First-principles data

Task: estimate the HSE06 hybrid DFT result for monoclinic VPd$_6$Cu$_2$ (#12).
Answer: calculated E$_g$ 0.0 eV

Q: What does HSE06 hybrid DFT give for a Se-on-P substitution (next to 3 Al and 1 In) in monoclinic InAl$_2$P$_2$Sb (#8) (substituted fraction x = 1/12) (remark: doubtful: it includes the strain energy of another functional's geometry)?
A: The energy of substitution is 0.7 eV.

Q: What does MS1 give for Sb substituting for Ti in Hf2TiSiO8 (I-4m2) (1 in 4) (remark: doubtful: it includes the strain energy of another functional's geometry)?
A: The energy of substitution is 7.6 eV.

Task: estimate the r2SCAN meta-GGA result for a neutral Ge vacancy in orthorhombic CoGeTe (#61) (supercell of 24 atoms).
Answer: average nearest-neighbor outward relaxation at the defect site 0.056 Å and maximum host-atom displacement 0.234 Å